Task: estimate the PET-OMat-S (machine-learned potential) result for a sheet of ordered SnSe0.75S1.25 (remark: doubtful: the cell and its end members may not have kept one structure).
Answer: alloy formation energy referenced to the corresponding SnSe2 and SnS2 sheets 6.790 meV per atom